{"compound": "RbCdSbBr2Cl4", "space_group": "C2", "method": "DFT (PBEsol)", "remark": "doubtful", "CBM effective mass [m0]": 1.01}
{"compound": "Ni2AgSb", "space_group": "Fm-3m", "method": "r2SCAN meta-GGA", "formation energy per atom [eV per atom]": 0.06}
{"compound": "Ga2AlBN4", "space_group": "P-42m", "method": "DFT-LDA", "calculated energy band gap [eV]": 2.94}
{"compound": "ScCuSn", "space_group": "P63mc", "method": "PET-MAD-S 1.6 (machine-learned potential)", "formation energy per atom [eV per atom]": -0.59}
{"compound": "N", "space_group": "P42/mnm", "system": "at 2 GPa", "observed": "N2 (solid) at ambient pressure: refractive index 1.22 (at 488 nm, 60 K)", "method": "HSE06+BSE", "E_B of the lowest-lying direct exciton [eV]": 4.935, "optical gap (lowest bright exciton) [eV]": 7.553, "RI at 589 nm (incl. excitons)": 1.480}
{"compound": "Ca3LaFe4C4", "space_group": "I4mm", "system": "biaxially strained by -1.5% in the (100) plane", "method": "SevenNet-0 (machine-learned potential)", "E(ε) − E(0) [meV/atom]": 2.289, "average in-plane normal stress (+ tensile, − compressive) [GPa]": -1.512}
{"compound": "TaSiP", "space_group": "P4/nmm", "method": "TASK", "calculated energy band gap [eV]": 0.00}
{"compound": "Ti2CN", "space_group": "Pnnm", "method": "DFT (PBEsol)", "e-ph coupling constant": 0.891, "mean free path of electrons at 300 K [nm]": 2.715}
{"compound": "TiSi3C4", "space_group": "Pmm2", "system": "biaxially strained by +0.5% in the (001) plane", "method": "DFT (PBEsol)", "remark": "without LO-TO splitting", "maximum zone-center phonon frequency (no LO-TO splitting) [cm^-1]": 823}
{"compound": "RbTlS5", "space_group": "Cm", "method": "DFT (PBEsol)", "bulk modulus K [GPa]": 11}
{"compound": "InAl3SbAs3", "space_group": "P3m1", "method": "r2SCAN meta-GGA", "hole eff. mass (directional harmonic avg.) [m0]": 0.249}
{"compound": "SiO2", "space_group": "Ibam", "system": "-1.2% biaxial strain in the (010) plane", "observed": "unstrained SiO2 (phase not stated): band gap 9.0 eV (indirect)", "method": "HISS", "calculated energy band gap [eV]": 8.78}
{"compound": "Sc3Ni2Zn", "space_group": "P4/mmm", "method": "HISS", "density of states within about 0.4 eV of the Fermi energy [states/eV per atom]": 0.464}
{"compound": "Ga5N3As2", "space_group": "R3m", "system": "biaxially strained by +2% in the (10-10) plane", "method": "HSE06 hybrid DFT", "volume per atom [Å³ per atom]": 15.9}
{"compound": "PbGe2", "space_group": "P-3m1", "method": "v2-sregTM", "density of states within about 0.2 eV of the Fermi energy [states/eV per atom]": 0.136}
{"compound": "BaSrBiF", "space_group": "P4/nmm", "method": "HSE06 hybrid DFT", "calculated energy band gap [eV]": 1.29}
{"compound": "Ca6SSe5", "space_group": "C2/m", "method": "DFT-LDA", "remark": "doubtful", "CBM effective mass [m0]": 0.34}
{"compound": "Zn5Ga2S8", "space_group": "I-4m2", "method": "r2SCAN meta-GGA", "volume per atom [Å³ per atom]": 20.1}
{"compound": "Cd6MgSe3Te4", "space_group": "R3m", "method": "SevenNet-l3i5+D3(BJ) (machine-learned potential)", "remark": "without LO-TO splitting", "maximum zone-center phonon frequency (no LO-TO splitting) [cm^-1]": 285}
{"compound": "CdHg2Zn2S5", "space_group": "R3m", "method": "DFT-LDA", "formation energy per atom [eV per atom]": -0.55}
{"compound": "Ba4N2HI", "space_group": "R-3m", "method": "DSH", "calculated energy band gap [eV]": 2.76}
{"compound": "Cs2PbZn2Se4", "space_group": "C2/m", "system": "on the lattice of Cs2PbZn2S4", "method": "DFT (PBEsol)", "calculated energy band gap [eV]": 1.22}
{"compound": "Ta4WMoPt2", "space_group": "Amm2", "method": "PET-OMAD-S (machine-learned potential)", "Hill-averaged shear modulus G_H [GPa]": 70.56, "VRH Young's modulus [GPa]": 192.6, "Poisson's ratio (Voigt–Reuss–Hill average)": 0.365, "longitudinal sound velocity v_l (polycrystalline) [km/s]": 4.344, "transverse sound velocity v_t of the polycrystalline aggregate [km/s]": 2.002, "Debye temperature derived from elastic moduli [K]": 264.1}
{"compound": "CrSe2", "space_group": "P-3m1", "method": "AM05+SOC", "density of states within about 0.2 eV of the Fermi energy [states/eV per atom]": 0.624, "largest single-site spin moment (m_max) [Bohr magnetons]": 2.514, "magnitude of the largest atomic orbital magnetic moment [Bohr magnetons]": 0.023}